Calculated properties

At the r2SCAN level, the ScSi–AlGaSb2(001) interface shows a specific interfacial energy of 0.17 J m-2.